First-principles data

DFT (r2SCAN) predicts that Na2MnCl4 (Pbam) has a rigidity modulus of 14 GPa and a Young modulus of 36 GPa.
DFT (PBEsol) predicts that PbZrO4 (P2/c) has a rigidity modulus of 56 GPa and a Young modulus of 149 GPa.